With r²SCAN+rVV10, we obtain for a single Pt adatom on Ir(100) a distance to the nearest Ir atom (at its lowest site) of 2.60 Å, a height above the clean surface's outermost atom (at its lowest site) of 1.76 Å, a Bader charge (at its lowest site) of -0.18 e and a magnitude of its Hirshfeld spin moment (at its lowest site) of 0.00 μB.